DFT results

With WC, we obtain for arsenic incorporated on the silicon sublattice (site 2 of 3) in Sr2Pd3ZnSi4 (space group No. 115) (25% As-doped) a DOS near EF (about ±0.4 eV) of 0.426 states/eV per atom.